According to PET-OMat-S (machine-learned potential), Ti3Co2Cu in P-3m1 has a stiffness matrix element C44 of 36.77 GPa, a Voigt-Reuss-Hill Poisson ratio ν$_{VRH}$ of 0.380, a polycrystalline longitudinal elastic wave velocity v$_{l}$ of 5.519 km s⁻¹, a transverse wave speed c$_{T}$ in a polycrystalline solid of 2.426 km s⁻¹ and a Debye temperature derived from elastic moduli of 342.0 K.